{"compound": "C₈H₁₈Cl₂Cu₂S₂", "space_group": "P2₁/c", "method": "r2SCAN+rVV10", "electron effective mass along a direction 20° from [101] [mₑ]": 2.6, "me* along b [mₑ]": 4.2, "electron effective mass along a direction 4° from [101̄] [mₑ]": 7.4}
{"compound": "K₂HgSiTe₄", "space_group": "I4̄2m", "method": "r2SCAN+rVV10", "in-plane (ab) electron effective mass [mₑ]": 0.34, "electron mass parallel to the c-axis [mₑ]": 0.32}
{"compound": "LuZnPO", "space_group": "R-3m", "method": "r²SCAN", "in-plane (ab) electron effective mass [mₑ]": 0.47, "electron mass parallel to the c-axis [mₑ]": 0.25}
{"compound": "C₆H₈O₄Zn", "space_group": "P2/c", "method": "r2SCAN+rVV10", "me* along b [mₑ]": 1.4, "electron mass parallel to the c-axis [mₑ]": 9.1}
{"compound": "Ca4AsPO", "space_group": "I4mm", "method": "r²SCAN", "in-plane (ab) electron effective mass [mₑ]": 0.25, "electron mass parallel to the c-axis [mₑ]": 1.1}
{"compound": "TlBa3IrO6", "space_group": "R-3c", "method": "r²SCAN", "in-plane (ab) electron effective mass [mₑ]": 0.83, "electron mass parallel to the c-axis [mₑ]": 0.99}
{"compound": "In2VCl5", "space_group": "Imm2", "method": "r2SCAN+U+rVV10", "electron effective mass me* along the a direction [mₑ]": 8.2, "electron mass parallel to the c-axis [mₑ]": 22, "me* along b [mₑ]": 26}
{"compound": "Bi₂Cu₅B₄O₁₄", "space_group": "P1̄", "method": "r²SCAN", "mn* at 13° to the bc-plane normal [mₑ]": 11, "electron effective mass along a direction 9° from [011̄] [mₑ]": 14, "electron effective mass along a direction 6° from [111] [mₑ]": 34}